Calculated properties

DFT (LDA) run on Co4PdAl5 in P4/mmm finished: density of states within about 0.2 eV of the Fermi level = 0.375 states/eV per atom